- Ba2Cd2Au4ZnAg (C222, No. 21): PBEsol cell volume per atom 23.7 Å^3/atom
- ScNi4Cu intermetallic (F-43m, No. 216), pressurized to 6 GPa: MACE-MPA-0 (machine-learned potential) cell volume per atom 12.3 Å^3/atom
- TiSnSe4 (P-3m1): HSE06+D3(BJ) cell volume per atom 22.6 Å^3/atom
- Sc3LiAl2 intermetallic (P4/mmm, No. 123): r²SCAN-L cell volume per atom 19.6 Å^3/atom
- TaNiSi4 (R-3m): r²SCAN+rVV10 cell volume per atom 14.7 Å^3/atom
- Cd2Gd2NiPtGe4 (C222): HSE06 cell volume per atom 19.1 Å^3/atom
- CaO2 (I41/amd): PBEsol cell volume per atom 16.5 Å^3/atom
- hafnium scandium nitride Hf2ScN (P63/mmc, No. 194), +2.4% strain applied along the [11-20] axis: PBEsol cell volume per atom 17.4 Å^3/atom